DFT results

According to r2SCAN shifted to the HSE06 gap, Ca2BiO4 (Fd-3m) has a refractive index at long wavelengths of 2.29, an electronic permittivity of 5.23, a refractive index at 589 nm of 1.79, an onset of direct absorption at 1 per μm of 1.32 eV, a theoretical onset above band gap of 0.29 eV and an onset of direct absorption at 10 per μm of 1.55 eV. According to r2SCAN meta-GGA, rhombohedral Na2HfTeO6 (R-3) has an electron density of states mass of 1.1 m_e, an effective density of conduction states at 300 K of 2.9e+19 per cm³, a distance to the next conduction band of 2.58 eV, a hole mass of 3.4 m_e, a hole density of states mass of 6.4 m_e and an effective density of valence states at 300 K of 4e+20 per cm³. At the r2SCAN meta-GGA level, Hf2WO4(PO4)2 (Pbcn) shows an electrons per atom (filled shells, O 2p) of 4.9 and a band centre from the valence band top (filled shells, O 2p) of -2.56 eV. At the r2SCAN meta-GGA level, tetragonal LaIrGa6 (P4/mmm) shows a nearest neighbours (Ga–Ga) of 2.42 Å, a nearest neighbours (Ir–Ga) of 2.55 Å and a nearest neighbours (La–Ga) of 3.29 Å. At the r2SCAN+U level, Ba2MnMoO6 (R-3m) shows an electron effective mass of 1.80 electron masses. According to r2SCAN meta-GGA, orthorhombic LaPd2Zn10 (Fmmm) has a mean Bader basin volume (La) of 21.7 Å³, a mean Bader basin volume (Pd) of 17.8 Å³ and a mean Bader basin volume (Zn) of 15.2 Å³. According to r2SCAN+U, monoclinic Sr3NiScO6 (C2/c) has a hole mass (normal to the ab plane) of 1.9 m_e, a hole mass (along a) of 8.4 m_e and a hole mass (along b) of 12 m_e. According to r2SCAN meta-GGA, CaLa2YRu (P4/mmm) has an electrons outside the atoms per formula unit of 0.16. At the r2SCAN meta-GGA level, Nb3VRu2 (Cmmm) shows a states at the Fermi level per eV per atom of its element (Nb 4d) of 0.34, a states at the Fermi level per eV per atom of its element (V 3d) of 0.65 and a states at the Fermi level per eV per atom of its element (Ru 4d) of 0.30. At the r2SCAN meta-GGA level, orthorhombic MoRh2Ir (Ama2) shows an interband ε2 (0.5 eV) of 78, an interband ε2 (0.75 eV) of 63, an interband ε2 (1 eV) of 48, an interband ε2 (1.25 eV) of 42, an interband ε2 (1.5 eV) of 49 and an interband ε2 (2 eV) of 52. At the r2SCAN meta-GGA level, monoclinic Sc4RuTe (P21/m) shows an electrons per atom (filled shells, Sc 3d) of 1.9, a band centre from the Fermi level (filled shells, Sc 3d) of -1.67 eV, an electrons per atom (filled shells, Ru 4d) of 7.5, a band centre from the Fermi level (filled shells, Ru 4d) of -2.43 eV, an electrons per atom (filled shells, Te 5s) of 1.7 and a band centre from the Fermi level (filled shells, Te 5s) of -12.80 eV. According to r2SCAN meta-GGA, monoclinic Ba8PdAs2 (C2/m) has a formation energy of -0.68 eV per atom. At the r2SCAN+U level, trigonal CoPt2O6 (P-31m) shows a sizes of spin moments (with spin-orbit coupling, Co) of 2.72 μB, a sizes of spin moments (with spin-orbit coupling, Pt) of 0.21 μB, a sizes of spin moments (with spin-orbit coupling, O) of 0.24 μB and a net spin moment (with spin-orbit coupling) of 4.84 μB per formula unit. According to r2SCAN meta-GGA, orthorhombic TaPd2Au (Pmmm) has a unscreened plasma energy of free electrons of 5.56 eV, a least unscreened plasma energy over polarisations of 5.16 eV, a lowest plasmon of 10.06 eV, a sunlight absorbed by an opaque piece of 42 %, a daylight through a 10 nm film of 20 % and a width of hyperbolic range of 0.00 eV. At the r2SCAN meta-GGA level, rhombohedral Zr4C2Bi (R-3m) shows a formation energy of -0.71 eV per atom. According to r2SCAN+rVV10, triclinic C9H14O4S (P-1) has an elastic constant (C45) of -0.3 GPa, an elastic constant (C46) of 1.9 GPa and an elastic constant (C56) of 1.3 GPa.